DFT results

PBEsol gives CsRbIn2BrCl5 in Imm2 a V/N of 32.8 A^3/atom. PBE gives ordered Ga0.625Sc0.375N in P3m1 a V/N of 12.8 A^3/atom. rev-vdW-DF2 gives AlB2N3 in Cm (at 6 GPa) a calculated min. direct gap of 3.418 eV. PBE gives α-Si3N4 (-2.4% biaxial strain in the (0001) plane) a mean biaxial stress (tension positive) of -11.65 GPa. PBEsol predicts that Na4AuBiS4 in C2/m (-3.6% uniaxial strain along [010], other dimensions held) has an average DOS within approximately ±0.2 eV of the Fermi level of 0.426 states/eV per atom, a total energy per atom referenced to zero strain of 8.468 meV/atom and a tension-positive uniaxial stress of -2.864 GPa. In experiments on GaSe (P63/mmc), the density is 5.03 g/cm³ (hexagonal) and a = 3.75 Å (β). PBE+D3(BJ) predicts that β-GaSe in P63/mmc (started as P63/mmc) has a crystallographic density Dx of 5.032 g/cm³, an average nearest-neighbor distance of 2.460 Å, a unit-cell edge length a of 3.771 Å, a c of 15.94 Å and a shortest interatomic distance involving Ga of 2.443 Å. PBE predicts that ordered ZnS0.5Se0.5 in P3m1 (+2% biaxial strain in the (0001) plane) has a calculated min. direct gap of 1.490 eV. PBE predicts that SbRb3 in Fm-3m (on the lattice of SbK3) (remark: doubtful) has an average high-frequency dielectric constant of 6.902 and an orientationally averaged refractive index in the long-wavelength limit of 2.627. Experiment gives unstrained SiO2 (quartz, P3121) a static permittivity of 4.34 (single crystal, 290 to 295 K, at 30 MHz). r2SCAN+D3(BJ)-ATM gives α-quartz SiO2 in P3221 (+2% biaxial strain in the (0001) plane) a total (electronic + ionic) dielectric constant of 4.4. PBEsol predicts that Cs2AgInCl6 double perovskite in Fm-3m has a wavenumber of the lowest-lying optical phonon at the Brillouin zone centre (negative if imaginary) of 36.32 1/cm and a linear birefringence (e-ray index minus o-ray index) of 0.000. r2SCAN gives Ir2Ni6GeSi3 in Pm a V/N of 11.8 A^3/atom. PBE predicts that NbMo3 in Cmmm has an average DOS within approximately ±0.2 eV of the Fermi level of 0.513 states/eV per atom, an average Fermi velocity of 6.753 10⁵ m/s, a VRH shear modulus G of 102.1 GPa, an E_VRH of 267.8 GPa, a ħω_p (directional average) of 7.253 eV and a mean ρ0 × λ over crystal directions of 7.927 10⁻¹⁶ Ω m². PBEsol gives Pt4Bi7Sb in R3 (+0.8% biaxial strain in the (0001) plane) a unit-cell edge length a of 9.468 Å, a c of 11.64 Å, a crystallographic density Dx of 13.04 g/cm³, an average nearest-neighbor distance of 2.751 Å, a shortest Sb–X distance (X in the first shell) of 2.697 Å and a largest Sb–ligand distance in the first coordination shell of 2.977 Å. PBE predicts that Li2MnFeO4 in P2 (-1.5% biaxial strain in the (001) plane) has a unit-cell edge length a of 2.841 Å, a lattice constant b of 5.826 Å, a crystallographic density Dx of 4.334 g/cm³, an average nearest-neighbor distance of 1.978 Å and a shortest O–X distance (X in the first shell) of 1.906 Å. GFN1-xTB (tight binding) predicts that NbWS4 in Cm (-1.5% uniaxial strain along [010]) has a V/N of 16.1 A^3/atom. r2SCAN gives BaSb2 in P21/m (+1.5% biaxial strain in the (001) plane) a largest Sb–ligand distance in the first coordination shell of 2.940 Å and a lattice strain Δd/d0 of the (001) planes of -1.733 %. PBEsol gives Cd2AsCl in R3m (+2.4% biaxial strain in the (0001) plane, other dimensions held) (remark: without LO-TO splitting) a highest optical phonon frequency at Γ of 199 1/cm. PBEsol gives Ba2LaTaO6 in C2/m a unit-cell edge length a of 10.47 Å, a lattice constant b of 6.060 Å, a c of 6.148 Å, a crystallographic density Dx of 7.180 g/cm³, an average nearest-neighbor distance of 2.176 Å and a lattice parameter β (conventional cell) of 125.1 degrees. PBEsol gives La3Sc3Tl2C2 in P-4m2 a V/N of 22.7 A^3/atom. PBEsol predicts that NaLaZr2O6 in Imm2 (+2% uniaxial strain along [010]) has a V/N of 13.5 A^3/atom. PBE predicts that K2InNiP2 in Cmce has a magnetic moment per atom of 0.00 μB per atom. vdW-DF2 gives cubic BaZrO3 (+1.6% uniaxial strain along [111]) a total energy per atom referenced to zero strain of 2.649 meV/atom and a tension-positive uniaxial stress of 3.304 GPa. PBE+D3(BJ) predicts that Sn3GeSi2N8 in Pm (+0.8% biaxial strain in the (010) plane) (remark: doubtful) has a mh* (harmonic average over directions) of 1.983 m₀. AM05 predicts that ordered Sn0.5Si0.5O2 in P21 (+3.6% uniaxial strain along [100], other dimensions held) has a conduction-band effective mass of 0.57 m₀. PBEsol predicts that AgNbS3 in R3 (R3 order with 50% unlike pairs) (remark: doubtful: the gap is so narrow that the bands may be inverted) has a mh* (harmonic average over directions) of 0.968 m₀. PBE predicts that Hf2ZrTiO8 in Pmm2 has a V/N of 11.0 A^3/atom. LDA predicts that Sn2CGe in R3m has an average DOS within approximately ±0.2 eV of the Fermi level of 0.185 states/eV per atom. In the lab, YTaO4 (phase not stated) at ambient pressure shows a density of 7.5 g/cm³ (Nb-activated phosphor). PBEsol predicts that YTaO4 in P-4m2 (at 6 GPa) has a unit-cell edge length a of 3.521 Å, a c of 5.260 Å, a crystallographic density Dx of 8.503 g/cm³, an average nearest-neighbor distance of 2.087 Å, a shortest O–X distance (X in the first shell) of 2.014 Å and a largest O–ligand distance in the first coordination shell of 2.521 Å. r2SCAN gives CuBO2 in P21/c a mh* (harmonic average over directions) of 2.587 m₀. PBEsol gives Sc3FeC4 in Immm a magnetic moment per atom of 0.07 μB per atom. PET-OMat-S (machine-learned potential) predicts that Hf7CN6 in R-3m has a second-order elastic constant C44 of 167.8 GPa, a ν_VRH of 0.259, a polycrystalline longitudinal sound velocity of 5.719 km s⁻¹, a polycrystalline transverse sound velocity of 3.262 km s⁻¹ and a θD from the mean sound velocity of 474.2 K. GW (G0W0@PBE) predicts that Cu2CN2 in I4/mmm (-2.25% biaxial strain in the (100) plane, other dimensions held) has a calculated bandgap energy of 1.02 eV.